Computed values

When FeCo7 (Fmmm) is calculated with DFT (PBE), the magnetic moment is 1.8 μB/atom.

We ran r2SCAN meta-GGA on tetragonal Na6Mn2O5 (P42/mnm) and found that its magnetic moment is 0.0 μB/atom.

When siderite (ferrous carbonate) (+3% uniaxial strain along [1-100], other dimensions held) is calculated with r2SCAN meta-GGA, the magnetic moment is 0.8 μB/atom.

We ran PBE+D3(BJ) on hexagonal TaVS4 (P-6m2) and found that its magnetic moment is 0.2 μB/atom.

When rhombohedral La2ScFeO6 (R-3) is calculated with PBE+U, the magnetic moment is 0.5 μB/atom.

We ran PBE+U on rhombohedral Li4Ag3VO6 (R3) and found that its magnetic moment is 0.0 μB/atom.

We ran PW91 on BaMnSb2 (I4/mmm) (remark: not the ground state) and found that its magnetic moment is 1.0 μB/atom.

When monoclinic Cu4V3SbO8 (C2/m) is calculated with PBE+U, the magnetic moment is 0.1 μB/atom.

When orthorhombic Mn2PtGa (Pmmm) (+2% uniaxial strain along [010]) is calculated with DFT (PBEsol), the magnetic moment is 0.0 μB/atom.

We ran HSE06 hybrid DFT on tetragonal TiVO4 (I-4m2) (+2.4% uniaxial strain along [001]) and found that its magnetic moment is 0.2 μB/atom.

When CuAu-I-type PtMn (+3% shear strain between [100] and [001]) is calculated with DFT (PBEsol), the magnetic moment is 0.0 μB/atom.

When hexagonal Fe2Si (diiron silicide) (P63/mmc) is calculated with DFT (PBEsol), the magnetic moment is 1.0 μB/atom.

When Y4V3SnO14 (R-3m) is calculated with PBE+U, the magnetic moment is 0.1 μB/atom.

When tetragonal Rb3CrF6 (I4/mmm) is calculated with RPBE, the magnetic moment is 0.3 μB/atom.

When trigonal VW3Se4Te4 (P3m1) is calculated with rVV10, the magnetic moment is 0.1 μB/atom.

We ran mBJ on rhombohedral Li2Cr3TeO8 (R-3m) (+0.75% biaxial strain in the (10-10) plane) and found that its magnetic moment is 0.6 μB/atom.